Simulation summary

rhombohedral Al4C3 by PBE => formation energy from the elements -0.2 eV atom⁻¹ [experiment: formation enthalpy -209 kJ/mol (298 K)]
cubic chromium silicide (CrSi) (P213), (001) face, slab thickness = 4.6 Å by PBE (remark: doubtful) => surface formation energy 1.8 J/m^2
Al3N2As (Imm2), (100) surface, 4.9 Å film by PBE+D3(BJ) => ionisation energy 5.0 eV
Co3NiSi8 (Pm-3m) by r2SCAN => DOS within ~0.4 eV of EF 0.246 states/eV per atom